Computed values

With r²SCAN, we obtain for Sr4Cu2Mn3O8Se2 [I4/mmm] a Weiss temperature of 134 K.